α-nickel sulphide (-1.6% uniaxial strain along [1-100]) was studied in MACE-MPA-0 (machine-learned potential), where its E_strain equals 0.975 meV/atom and its longitudinal stress in uniaxial tension (+) or compression (−) equals -1.484 GPa.
InAlP2 (P-4m2) (-2.4% uniaxial strain along [100]) was studied in DFT-PBE, where its E_strain equals 4.501 meV/atom and its longitudinal stress in uniaxial tension (+) or compression (−) equals -2.571 GPa.
wurtzite zinc monosulfide (P6_3mc) (+0.8% uniaxial strain along [0001]) was studied in SevenNet-0 (machine-learned potential), where its E_strain equals 0.397 meV/atom and its longitudinal stress in uniaxial tension (+) or compression (−) equals 0.783 GPa.
Within DFT-PBEsol, fluorite CdF2 (Fm-3m) (-3% uniaxial strain along [001]) is found to have an E_strain of 5.695 meV/atom and a longitudinal stress in uniaxial tension (+) or compression (−) of -4.463 GPa.
T2-MgAl2C2 (P-3m1) (+1.6% biaxial strain in the (11-20) plane, other dimensions held) was studied in PET-OMat-S (machine-learned potential), where its E_strain equals 5.488 meV/atom and its mean biaxial stress (tension positive) equals 4.771 GPa.
B1 lead monoselenide (-3% uniaxial strain along [001], other dimensions held) was studied in DFT (LDA), where its E_strain equals 12.66 meV/atom and its longitudinal stress in uniaxial tension (+) or compression (−) equals -5.382 GPa.
Within MEAM (force field), B2 PdCu (Pm-3m) (-2.4% biaxial strain in the (001) plane) is found to have an E_strain of 1.174 meV/atom and a mean biaxial stress (tension positive) of -0.438 GPa.
fcc platinum (-1.2% biaxial strain in the (001) plane) was studied in MACE-MPA-0 (machine-learned potential), where its E_strain equals 2.558 meV/atom and its mean biaxial stress (tension positive) equals -2.281 GPa.
In (I4/mmm) (+3% uniaxial strain along [100], other dimensions held) was studied in DFT (r2SCAN) (remark: doubtful), where its E_strain equals 2.508 meV/atom.
rock-salt BaSe (Fm-3m) (-0.5% biaxial strain in the (001) plane) was studied in PET-MAD-S 1.6 (machine-learned potential), where its E_strain equals 0.539 meV/atom and its mean biaxial stress (tension positive) equals -0.495 GPa.
Within DFT-PBE, dipotassium monosulfide (K2S) (Fm-3m) (+1% uniaxial strain along [111]) is found to have an E_strain of 0.255 meV/atom and a longitudinal stress in uniaxial tension (+) or compression (−) of 0.213 GPa.
Within PET-MAD-S 1.6 (machine-learned potential), GaBAs2 (P-4m2) (-2% biaxial strain in the (001) plane) is found to have an E_strain of 8.766 meV/atom and a mean biaxial stress (tension positive) of -4.027 GPa.
BeZnSe2 (R3m) (+1.5% biaxial strain in the (0001) plane) was studied in PET-MAD-S 1.6 (machine-learned potential), where its E_strain equals 3.972 meV/atom and its mean biaxial stress (tension positive) equals 2.078 GPa.
B3 aluminum monophosphide (+2% uniaxial strain along [111]) was studied in GFN1-xTB (tight binding), where its E_strain equals 3.084 meV/atom and its longitudinal stress in uniaxial tension (+) or compression (−) equals 2.290 GPa.
perovskite potassium metatantalate (+1% biaxial strain in the (001) plane) was studied in PW91, where its E_strain equals 3.493 meV/atom and its mean biaxial stress (tension positive) equals 4.423 GPa.
Within DFT-PBEsol, wurtzite gallium mononitride (P6_3mc) (+1.5% biaxial strain in the (0001) plane) is found to have an E_strain of 5.745 meV/atom.